Q: What does r²SCAN give for the Cl-decorated hcp Ru (10 -6 -4 1)/(8 -6 -2 -9) 70° asymmetric GB (lowest arrangement found, 7.94 solute atoms per nm²) (remark: the solute changed the boundary's structure; a lower structure may exist; without spin, though a magnetic state lies lower)?
A: The d_min(Cl-Ru) is 2.32 Å, the mean net atomic charge of the Cl solutes from Bader analysis is -0.47 e and the average volume of the Voronoi polyhedra around the Cl solute atoms is 20.4 Å³.

Task: estimate the r²SCAN result for Cl trapped at a vacancy of Al in Al1 Ru1 (space group Pm-3m) (Cl next to 8 Ru and 6 Al).
Answer: shortest Cl-Ru interatomic distance 2.42 Å, shortest Cl-Al interatomic distance 3.10 Å and distance from Cl to the nearest ideal Al lattice site (vacant) 0.00 Å